Calculated properties

When C4H11AuBIN2 [#2] is calculated with HSE06, the calculated band gap is 2.56 eV. We ran r2SCAN on Fr2NaScF6 [Fm-3m] and found that its field gradient Vzz (Fr) is 0.00 ×10²¹ V/m², its field gradient Vzz (Na) is 0.00 ×10²¹ V/m², its field gradient Vzz (Sc) is 0.00 ×10²¹ V/m², its field gradient Vzz (F) is 3.26 ×10²¹ V/m² and its field gradient's asymmetry (F) is 0.00. When HfNb2Ga2 [#127] is calculated with r2SCAN, the quadrupole coupling size (Nb) is 25.2 MHz, the highest NQR line (Nb) is 4.19 MHz, the field gradient Vzz (Ga) is -2.09 ×10²¹ V/m², the field gradient's asymmetry (Ga) is 0.23, the quadrupole coupling size (Ga) is 8.66 MHz and the highest NQR line (Ga) is 4.37 MHz. When ordered Ba3SiI1.5Cl0.5 [#12] is calculated with r2SCAN+rVV10, the mean Bader charge (Ba) is 1.28 e, the mean Bader charge (Si) is -2.11 e, the mean Bader charge (I) is -0.85 e and the mean Bader charge (Cl) is -0.90 e.